When the decomposition of surface-bound CCHCHCHCHC to surface-bound CCHCHCCHC and hydrogen adatom on Ru(0001) is calculated with rev-vdW-DF2 (remark: this method missed its lab check), the activation barrier relative to the adsorbed reactant is 0.53 eV.
When the decomposition of MoO<sub>2</sub>Cl<sub>2</sub>* into MoOCl<sub>2</sub>* and O* over the Mo/Si-terminated (110) facet of MoSi<sub>2</sub> in its tetragonal phase is calculated with optB88-vdW//rev-vdW-DF2 (remark: the same calculation in rev-vdW-DF2 missed its lab check; it probably has a faster way to split), the activation barrier relative to the adsorbed reactant is 0.41 eV and the apparent activation energy relative to the gas-phase reactant is -3.33 eV.
We ran optB88-vdW//rev-vdW-DF2 on Mo(NH)Cl<sub>3</sub>* decomposition to MoNCl<sub>3</sub>* + H* over Mo/N-terminated β-Mo<sub>2</sub>N(001) (remark: the same calculation in rev-vdW-DF2 missed its lab check; the program warned about an electronic state) and found that its activation barrier relative to the adsorbed reactant is 1.09 eV.
We ran optB88-vdW//rev-vdW-DF2 on Al(C<sub>2</sub>H<sub>5</sub>)<sub>2</sub>F* dissociation into Al(C<sub>2</sub>H<sub>5</sub>)F* and C<sub>2</sub>H<sub>5</sub>* on the Al/Ni-terminated NiAl(110) surface (remark: the same calculation in rev-vdW-DF2 missed its lab check) and found that its activation barrier relative to the adsorbed reactant is 0.28 eV and its apparent activation energy relative to the gas-phase reactant is -1.30 eV.